Calculated properties

We ran SevenNet-l3i5 (machine-learned potential) on Pb2AlNbO6 (Fm-3m) (+2.4% shear strain between [001] and [110]) and found that its strain energy is 2.033 meV/atom and its shearing stress (τ) is 2.168 GPa. We ran PET-MAD-S 1.6+D3(BJ) (machine-learned potential) on beta-HgS (F-43m) (-0.5% uniaxial strain along [001]) and found that its strain energy is 0.036 meV/atom and its uniaxial stress (+ tensile, − compressive) is -0.082 GPa. We ran DFT-r2SCAN on AlF6Y (Fm-3m, No. 225) (-3% (001) biaxial strain) and found that its strain energy is 26.63 meV/atom and its mean in-plane stress σ_∥ (positive = tensile) is -9.767 GPa. When CsH2NaPd (I4mm, No. 107) (+1.5% biaxial strain parallel to (001), zero out-of-plane strain) is calculated with DFT-PBEsol, the strain energy is 1.208 meV/atom and the mean in-plane stress σ_∥ (positive = tensile) is 0.581 GPa. We ran DFT (LDA) on B3 BeSe (+1.5% (001) biaxial strain) and found that its strain energy is 3.119 meV/atom and its mean in-plane stress σ_∥ (positive = tensile) is 2.099 GPa. When A-Gd2O3 (-1.2% (10-10) biaxial strain) is calculated with rigid-ion Morse (force field), the strain energy is -0.920 meV/atom and the mean in-plane stress σ_∥ (positive = tensile) is 0.816 GPa. When Cl6CsSb (R-3, No. 148) (-1.2% (0001) biaxial strain) is calculated with r2SCAN+D3(BJ)-ATM, the strain energy is 0.770 meV/atom and the mean in-plane stress σ_∥ (positive = tensile) is -0.372 GPa. We ran DFT-r2SCAN on Bi2CaMg2 (P-3m1, No. 164) (+1.5% (0001) biaxial strain) and found that its strain energy is 3.662 meV/atom and its mean in-plane stress σ_∥ (positive = tensile) is 1.289 GPa. When ceria (CeO2) (Fm-3m) (+1.5% uniaxial strain along [001]) is calculated with DFT-PBEsol, the strain energy is 2.574 meV/atom and the uniaxial stress (+ tensile, − compressive) is 4.518 GPa. When L12 Ir3Nb (+1% [110] uniaxial strain) is calculated with PET-MAD-S 1.6 (machine-learned potential), the strain energy is 2.306 meV/atom and the uniaxial stress (+ tensile, − compressive) is 4.837 GPa. We ran DFT-PBEsol on Ag2GeS3 (Cc, No. 9) (-1% (010) biaxial strain) and found that its strain energy is 1.157 meV/atom and its mean in-plane stress σ_∥ (positive = tensile) is -0.864 GPa. When LiSTl (P3m1, No. 156) (+3.38% shear, axes [0001] and [1-100]) is calculated with DFT-r2SCAN, the strain energy is 0.248 meV/atom and the shearing stress (τ) is 0.090 GPa. We ran PET-OMat-S (machine-learned potential) on zinc blende HgTe (+1% [111] uniaxial strain) and found that its strain energy is 0.769 meV/atom and its uniaxial stress (+ tensile, − compressive) is 0.630 GPa. When As4Ca3Cd2Cu2 (P-3m1, No. 164) (-1.5% (11-20) biaxial strain) is calculated with DFT-r2SCAN, the strain energy is 3.979 meV/atom and the mean in-plane stress σ_∥ (positive = tensile) is -2.003 GPa. We ran MACE-MPA-0 (machine-learned potential) on Cd2Cs2SnTe4 (C2/m, No. 12) (-1% [100] uniaxial strain) and found that its strain energy is 0.360 meV/atom and its uniaxial stress (+ tensile, − compressive) is -0.291 GPa. When Y2S2Se (Immm) (+4.5% shear strain between [010] and [100]) is calculated with DFT-PBEsol, the strain energy is 4.481 meV/atom and the shearing stress (τ) is 1.195 GPa.